β-Si$_3$N$_4$(10-10) slab with 4.5 HBr adsorbed per nm² of its initially bare face, 1.32 nm² slab cell / r2SCAN+rVV10 (remark: a rebuilt layer, which a real surface needn't reach; from a provisional projection) / mean ICOHP of the intact Si–N back bonds before modification, for surface Si bonded to 1 Br of the added atoms -9.27 eV / mean ICOHP of the intact Si–N back bonds after modification, for surface Si bonded to 1 added Br -8.10 eV
AlN(10-10) slab with 9.7 HCl per nm² adsorbed on its originally bare surface, 0.93 nm² slab cell / r2SCAN+rVV10 (remark: a rebuilt layer, which a real surface needn't reach; from a provisional projection) / mean ICOHP of the intact Al–N back bonds before modification, for surface Al bonded to 1 Cl of the added atoms -6.41 eV / mean ICOHP of the intact Al–N back bonds after modification, for surface Al bonded to 1 added Cl -5.37 eV
clean HfN(100) surface after uptake of 14.7 F atoms/nm², 0.81 nm² slab cell / r2SCAN+rVV10 (remark: a rebuilt layer, which a real surface needn't reach; from a provisional projection; r2SCAN+rVV10's magnetism here may be an artefact) / mean ICOHP of the intact Hf–N back bonds before modification, for surface Hf bonded to 1 F of the added atoms -4.08 eV / mean ICOHP of the intact Hf–N back bonds after modification, for surface Hf bonded to 1 added F -4.13 eV